Within r2SCAN+rVV10, a freestanding HfO2 membrane with (011) faces and 8 cation layers, derived from the polar oIII polymorph (Pca2_1) (polar axis c, with 3 HF taken up on each face per 37 Å² cell) (remark: not checked against measurements) is found to have a mean metal–ligand bond distance ⟨d⟩ in metal layer 7 numbered from the positive polar face of 2.122 angstrom and a mean metal–ligand bond distance ⟨d⟩ in metal layer 8 numbered from the positive polar face of 2.083 angstrom.
a slab model of the tetragonal Hf0.5Zr0.5O2 (112) surface (P42/nmc, free-standing, 8 cation layers) (indexed on a 3.6 × 3.6 × 5.2 Å cell, Hf and Zr in alternate planes, with 1 × (O replaced by NH) on each face per 37 Å² cell) was studied in r2SCAN+rVV10 (remark: not checked against measurements; it may have no barrier to the lower form; sensitive to the arrangement of H; only metastable), where its average bond length in cation layer 7 from the surface with the higher vacuum level equals 2.131 angstrom and its average bond length in cation layer 8 from the surface with the higher vacuum level equals 2.119 angstrom.
a free-standing (101) film of 8 cation layers cut from polar orthorhombic (Pca21) ZrO2 (polar axis c, with 2 × (OH⁻ added on the positive face and H⁺ added on the negative face) per 37 Å² cell) was studied in r2SCAN+rVV10 (remark: not checked against measurements; it may have no barrier to the lower form; only metastable), where its mean metal–ligand bond distance ⟨d⟩ in metal layer 7 numbered from the positive polar face equals 2.134 angstrom and its mean metal–ligand bond distance ⟨d⟩ in metal layer 8 numbered from the positive polar face equals 2.087 angstrom.